Calculated properties

Mg3Rh3Ga2B (P-62m, no. 189) by DFT (r2SCAN) -> N_4d(EF) of Rh in states/(eV·Rh atom) 0.41, N_4s(EF) of Ga in states/(eV·Ga atom) 0.050, N_4p(EF) of Ga in states/(eV·Ga atom) 0.44, N_2p(EF) of B in states/(eV·B atom) 0.14
PtAu5 (Cmmm, no. 65) by DFT (r2SCAN) -> N_5d(EF) of Pt in states/(eV·Pt atom) 0.33, N_5d(EF) of Au in states/(eV·Au atom) 0.10
La5PTe5 (C2/m, no. 12) by r2SCAN+rVV10 -> N_5d(EF) of La in states/(eV·La atom) 0.70, N_4f(EF) of La in states/(eV·La atom) 0.090, N_3p(EF) of P in states/(eV·P atom) 0.049, N_5s(EF) of Te in states/(eV·Te atom) 0.001, N_5p(EF) of Te in states/(eV·Te atom) 0.054
CsCuAm2S4 (Cmcm) by r2SCAN+rVV10 -> N_3d(EF) of Cu in states/(eV·Cu atom) 0.29, N_6d(EF) of Am in states/(eV·Am atom) 0.082, N_5f(EF) of Am in states/(eV·Am atom) 1.58, N_3p(EF) of S in states/(eV·S atom) 0.27